At the r²SCAN level, the (10-11) surface of CaCu5-type YFe5 (space group P6/mmm) (ending in half a plane of Fe over Fe and Fe) shows a work function of 3.79 eV.